First-principles data

compound; case; theory; remark; desorption energy of the gaseous product [eV]
Cl/NH-terminated β-Si₃N₄(0001) (6.0 Cl/nm², 6.0 NH/nm²); etch step (*N)2(*NH)SiCl + HF(g) + HF(g) → (*N)(*NH)SiClF + *NH + HF(g) (HF breaking the Si-N back bond (to *N), with a second HF as the proton's relay), 1.50 nm² cell; RPBE//r2SCAN+rVV10; "not checked against measurements; a better way to the gas may need less"; 0.07
α-cristobalite SiO₂(101) surface with 4.9 single silanol groups/nm²; "reaction O-As(NMe2)2* + H2O → O-As(NMe2)(OH)* + HNMe2 (co-reactant's ligand exchange; following O-H* + As(NMe2)3 → O-As(NMe2)2* + HNMe2; the grafted As is bonded to one O of the surface), 1.63 nm² cell"; RPBE//r2SCAN+rVV10; "not checked against measurements; includes a rearrangement after desorption"; -1.29
(001)-oriented silicon with an otherwise bare 2×1 surface and rebonded SB step edges; reaction CH3* + H* → CH4(g) (recombinative desorption) at the two atoms of the upper terrace's last dimer (Si-CH3 and Si-H), 4.73 nm² cell; rev-vdW-DF2//r2SCAN+rVV10; "not checked against measurements; its electronic state is in doubt; other bonds change too; the steps were kept buckled, though a level form with spins is lower in some methods"; 0.05